{"compound": "RbTi₂HTe₂", "space_group": "P4/mmm", "method": "r²SCAN+rVV10", "net magnetic moment μ [Bohr magnetons per atom]": 0.05}
{"compound": "MnCoB", "space_group": "P4/mbm", "method": "DFT-r2SCAN", "net magnetic moment μ [Bohr magnetons per atom]": 1.49}